Computed values

Crystal & Case & Functional & Remark & Result \\
\hline
cubic rocksalt (B1) AlN with calcium and tin substituting 25% and 25% of the cations, respectively & no applied stress, one SQS realization with cell contents Al24Ca12Sn12N48 & LDA & the same calculation in r2SCAN+rVV10 missed its lab check & E − Ewz 138.4 meV per formula unit \\
hydroxylated (001) surface of anatase TiO2 with 4.7 terminal OH groups per nm² & C atom (in C7H20NSi, which has no bond to the surface; bonded to 3 H and C; 4.3 Å above the adsorbate-free surface's top heavy atom) of reacted SiMe3(NEt2) (turned into C7H20NSi (with H from the slab, with no bond to the surface)), adsorbate coverage of 0.78 per nm² & PBEsol ΔSCF on r²SCAN+rVV10 geometries & its lab check passed, but had no case like this; the real surface's full reconstruction is left out; other products may be lower & C 1s core-level binding energy (CLBE, from the surface's pre-adsorption vacuum level, aligned to one measured peak) 291.63 eV \\
elementary step CH3* → CH2* + H* on the Al/Cu-terminated η2-CuAl(001) surface, with cell axes ordered b < c < a & - & harmonic transition-state theory on RPBE//rev-vdW-DF2 & - & lg(k_fwd/s⁻¹) at 200 °C -6.2; lg(k_fwd/s⁻¹) at 300 °C -3.0; lg(k_fwd/s⁻¹) at 400 °C -0.8; log10 kb (s⁻¹ per site, unit coverages) at 300 °C 2.2 \\
reaction chd* → cyclo[CH2CHCHCHCHCH]* + H* on Ru(0001) precovered with 1.3 PhEt per nm² & 1.59 nm² cell, PhEt: ethylbenzene, chd: 1,3-cyclohexadiene & rev-vdW-DF2 & this method missed its lab check on clean surfaces' barriers; the clean surface's cell may differ in width; the top lies below the separated reactants or products & transition-state destabilization relative to the clean surface, both energies referenced to the gas (positive = less stable) 0.42 eV \\
non-crystalline In-Ga oxide of metal composition In:Ga = 2:1 & In atom (bonded to 6 O; 2.46 Å from the defect) at an O vacancy holding two H (charge +2; as one H on metal and a hydroxyl; the missing O was bonded to 1 In and 2 Ga; nearest metals Ga at 2.0 Å, Ga at 2.1 Å, In at 2.4 Å, In at 3.0 Å and Ga at 3.7 Å) & r2SCAN & not checked against measurements; a learned potential made the glass; without the cell's charged background, about 0.2 eV higher per unit of positive charge; with the core hole its sign may differ & In 1s XPS binding energy shift (initial-state approximation) referenced to the mean of all In sites in the defect-free film -0.10 eV; In 1s binding energy shift without final-state effects, relative to the same atom in the absence of the defect 0.41 eV \\
Ca,Mo-codoped polar orthorhombic HfO2 (Pca2₁) with 3.12% Ca and 3.12% Mo on the cation sites & 0 GPa, one Hf30CaMoO64 quasirandom supercell, spatially uniform +P to −P switching, cross-plane oxygen motion through Pbcm & r²SCAN+rVV10 & this method missed its lab check; real films switch at far lower fields & intrinsic switching field from the maximum slope of the energy path, forward 18.4 MV/cm; backward intrinsic coercive field (maximum-slope estimate from the switching path) 19.1 MV/cm \\
amorphous mixed oxide of indium, gallium and zinc in the atomic proportions 1:2:1 & O atom (bonded to 1 In and 3 Ga; to 2 Ga without the defect; 2.67 Å from the defect) at interstitial H (charge -1; as H on metal; nearest metals Ga at 1.6 Å, Ga at 2.7 Å, Ga at 2.9 Å, Zn at 3.2 Å and Zn at 3.4 Å) & r2SCAN & such values missed their lab check; a learned potential made the glass; usually not the lowest form at this charge & ¹⁷O quadrupolar coupling constant C_Q 4.21 MHz; EFG asymmetry parameter η 0.22 \\
monoclinic zirconia & Nb–Ge defect pair (Nb_Zr–Ge_Zr), charge -2, spin 1/2, about C1 symmetry, nucleus: Nb with 7 O at 2.00 to 2.28 Å, part of the defect and with the most spin & HSE06 & not checked against measurements & ⁹³Nb NQCC -111 MHz; EFG asymmetry parameter η 0.89 \\